DFT results

Task: estimate the GGA-PBE result for CoPtTe2 (#164).
Answer: mean atomic volume 20 Å3/atom

Q: What does DFT-LDA give for antifluorite dipotassium selenide (-1.5% biaxial strain in the (001) plane)?
A: The strain-induced change in total energy is 1.836 meV atom⁻¹ and the average in-plane stress (tensile positive) is -0.569 GPa.

Q: What does SCAN give for AgTe2Se (I4/mmm) (-4.5% uniaxial strain along [001]) (remark: doubtful)?
A: The DOS within ~0.2 eV of EF is 0.478 states/eV per atom and the strain-induced change in total energy is 12.70 meV atom⁻¹.

Task: estimate the PBE+D3(BJ) result for AuCu2I3 (#156) (remark: doubtful: the differences between the cells may be largely numerical noise or rounding).
Answer: harmonic average of the effective mass of holes over crystal directions 0.349 m_0